Q: What does PBEsol on HSE06 geometries give for a Mn-on-Ga substitution neighboring a Ga monovacancy (Mn_Ga–V_Ga) in hexagonal GaN (charge 0, spin 5/2, about Cs symmetry, nucleus: Ga with 4 N at 1.93 to 1.95 Å, 3.16 Å from the atom with the most spin, mean of 2 alike) (remark: may be spin-contaminated; not a gapped ground state in this method)?
A: The ⁶⁹Ga quadrupolar coupling constant C_Q is 13.2 MHz and the ∫(ρ↑ − ρ↓) dV over the atom's Voronoi cell is 0.019 electrons.